Simulation summary

We ran r²SCAN on Ni4GeSi (Pnma) and found that its G is 48 GPa and its elastic modulus is 132 GPa.
When rhombohedral Mg4Zn2As2Te3 (No. 166) is calculated with HSE06, the calculated energy gap is 1.14 eV.
We ran r2SCAN+rVV10 on the Ag interstitial (Ag_i) in monoclinic MgSn2Se5 (No. 13) and found that its M_tot(host cell + one Ag atom) − M_tot(host cell) is 0.00 Bohr magnetons.
We ran r²SCAN on triclinic Gd12Al17Si3O45N3 (No. 1) and found that its E_hull (compound itself excluded from the hull) is 22 meV atom⁻¹ and its cohesive energy is 6.68 eV/atom.